Calculated properties

Task: estimate the LAK result for Mn2CoSn in F-43m (at 10 gigapascals).
Answer: N(E) within ~0.2 eV of EF 0.323 states/eV per atom, mean magnitude of the group velocity on the Fermi surface 5.700 10⁵ m/s, spin polarization around the Fermi energy -9.34 % and maximum local spin moment 3.791 μB

Q: What does DFT (r2SCAN) give for Zr3Ga4 in Immm ((001) biaxial strain, ε = -0.5%)?
A: The N(E) within ~0.2 eV of EF is 0.411 states/eV per atom, the strain-induced change in total energy is 0.863 meV/atom and the ⟨σ∥⟩ (tension positive) is -1.358 GPa.

Task: estimate the DFT (r2SCAN) result for orthorhombic Ti3Sn ([100], [010] shear strain component = +1.12%).
Answer: N(E) within ~0.2 eV of EF 0.893 states/eV per atom, strain-induced change in total energy 0.248 meV/atom and shear stress 0.396 GPa

Q: What does hybrid DFT (HSE06) give for MgTi2N in C2/m?
A: The N(E) within ~0.2 eV of EF is 0.417 states/eV per atom and the mean magnitude of the group velocity on the Fermi surface is 3.870 10⁵ m/s.

Q: What does DFT (PBEsol) give for Nb4Ir3Pt in P2/m (at 2.5 gigapascals)?
A: The N(E) within ~0.2 eV of EF is 0.791 states/eV per atom.

Q: What does DFT (PBEsol) give for Zr3Rh2PdAlIn2 in Amm2 ((001) biaxial strain, ε = -1%)?
A: The N(E) within ~0.2 eV of EF is 0.517 states/eV per atom, the strain-induced change in total energy is 2.384 meV/atom and the ⟨σ∥⟩ (tension positive) is -2.113 GPa.

Task: estimate the DFT (PBEsol) result for HfTaAl in P63/mmc (in the TiTaAl lattice).
Answer: N(E) within ~0.2 eV of EF 0.368 states/eV per atom, Voigt–Reuss–Hill shear modulus 102.4 GPa, Young's modulus (Voigt–Reuss–Hill average) 265.5 GPa, C11 373.5 GPa, C12 180.6 GPa and C13 99.02 GPa

Task: estimate the SCAN result for B2 CoGa (remark: doubtful: the average over energy may be far from the value at the Fermi level itself, and can even change the other way).
Answer: N(E) within ~0.2 eV of EF 0.575 states/eV per atom

Q: What does rev-vdW-DF2 give for FeB-type TiSi in Pnma (+1.5% shear strain between [010] and [001])?
A: The N(E) within ~0.2 eV of EF is 0.310 states/eV per atom.

Task: estimate the DFT (PBEsol) result for MgNbFe2 in Fm-3m.
Answer: N(E) within ~0.2 eV of EF 1.024 states/eV per atom, mean magnitude of the group velocity on the Fermi surface 2.327 10⁵ m/s, spin polarization around the Fermi energy -60.73 % and maximum local spin moment 0.466 μB

Task: estimate the rSCAN result for AgPtCuAl5 in P4mm (+1.5% uniaxial strain parallel to [001]).
Answer: N(E) within ~0.2 eV of EF 0.277 states/eV per atom

Q: What does WC give for Co3Si in Cmcm?
A: The N(E) within ~0.2 eV of EF is 0.709 states/eV per atom, the spin polarization around the Fermi energy is -35.11 % and the maximum local spin moment is 1.549 μB.

Task: estimate the DFT (PBEsol) result for CoNiCu3 in Imm2 (at 20 gigapascals).
Answer: N(E) within ~0.2 eV of EF 0.917 states/eV per atom, spin polarization around the Fermi energy -58.90 % and maximum local spin moment 1.432 μB

Q: What does MVS give for CoCu in P-3m1 (at 15 gigapascals)?
A: The N(E) within ~0.2 eV of EF is 0.602 states/eV per atom, the spin polarization around the Fermi energy is -58.16 % and the maximum local spin moment is 1.779 μB.

Task: estimate the PBEsol+SOC result for B2 CoFe in Pm-3m (+1.6% uniaxial strain along [001], other dimensions held).
Answer: N(E) within ~0.2 eV of EF 0.815 states/eV per atom, maximum local spin moment 2.732 μB and maximum absolute local orbital moment 0.068 μB
Measurements on unstrained CoFe (Pm-3m) find an ordered moment of 2.9 μB (for Fe, ordered alloy, neutron diffraction and magnetometer).

Q: What does DFT (PBEsol) give for Mo5Re in C2/m?
A: The N(E) within ~0.2 eV of EF is 0.776 states/eV per atom.

Q: What does LDA+U+SOC give for LuPtSi in I41md?
A: The N(E) within ~0.2 eV of EF is 0.541 states/eV per atom.

Task: estimate the DFT (r2SCAN) result for FeCo2Sn in P4/mmm.
Answer: N(E) within ~0.2 eV of EF 0.242 states/eV per atom, mean magnitude of the group velocity on the Fermi surface 6.631 10⁵ m/s, spin polarization around the Fermi energy 21.19 % and maximum local spin moment 3.165 μB

Q: What does SCAN give for Sc5NiAg4 in P4/mmm?
A: The N(E) within ~0.2 eV of EF is 0.704 states/eV per atom.

Q: What does DFT (PBEsol) give for CrRu8 in I4/mmm?
A: The N(E) within ~0.2 eV of EF is 1.161 states/eV per atom.

Task: estimate the DFT (PBEsol) result for V8Ag in I4/mmm.
Answer: N(E) within ~0.2 eV of EF 1.083 states/eV per atom

Q: What does DFT (r2SCAN) give for YPd5Al2 in I4/mmm?
A: The N(E) within ~0.2 eV of EF is 0.261 states/eV per atom.

Q: What does optPBE-vdW give for Ru5Ge in Cmmm?
A: The N(E) within ~0.2 eV of EF is 1.094 states/eV per atom.

Task: estimate the DFT (PBEsol) result for Ti8Ge in I4/mmm (+2% uniaxial strain parallel to [110]).
Answer: N(E) within ~0.2 eV of EF 1.228 states/eV per atom, strain-induced change in total energy 1.821 meV/atom and applied uniaxial stress (σ > 0 for tension) 1.737 GPa

Task: estimate the DFT (r2SCAN) result for D019 WCo3 in P63/mmc (-0.8% biaxial strain in the (10-10) plane).
Answer: N(E) within ~0.2 eV of EF 0.605 states/eV per atom, spin polarization around the Fermi energy 20.00 % and maximum local spin moment 0.740 μB

Task: estimate the AM05 result for Ti2VSi3 in Amm2 ((010) biaxial strain, ε = -1%).
Answer: N(E) within ~0.2 eV of EF 0.663 states/eV per atom, strain-induced change in total energy 1.933 meV/atom and ⟨σ∥⟩ (tension positive) -2.299 GPa

Q: What does SCAN give for Sn3Si2 in R-3m (+1% biaxial strain in the (0001) plane)?
A: The N(E) within ~0.2 eV of EF is 0.033 states/eV per atom.

Q: What does vdW-DF3-opt2 give for Zr3ReAl3Si2 in P-62m?
A: The N(E) within ~0.2 eV of EF is 0.560 states/eV per atom.

Q: What does DFT (r2SCAN) give for HfAgF6 in Fm-3m?
A: The N(E) within ~0.2 eV of EF is 0.716 states/eV per atom.

Q: What does hybrid DFT (HSE06) give for BaRh3Cd2 in P6/mmm?
A: The N(E) within ~0.2 eV of EF is 0.463 states/eV per atom.

Q: What does DFT (r2SCAN) give for Lu3GaO in Pm-3m?
A: The N(E) within ~0.2 eV of EF is 0.597 states/eV per atom, the Voigt–Reuss–Hill shear modulus is 49.65 GPa, the Young's modulus (Voigt–Reuss–Hill average) is 127.7 GPa, the C11 is 179.6 GPa, the C12 is 58.99 GPa and the C44 is 43.60 GPa.

Q: What does N12 give for CoPt6Sn in P4/mmm (+2% biaxial strain in the (001) plane)?
A: The N(E) within ~0.2 eV of EF is 1.155 states/eV per atom, the spin polarization around the Fermi energy is -32.79 %, the maximum local spin moment is 1.998 μB, the strain-induced change in total energy is 7.460 meV/atom and the ⟨σ∥⟩ (tension positive) is 3.684 GPa.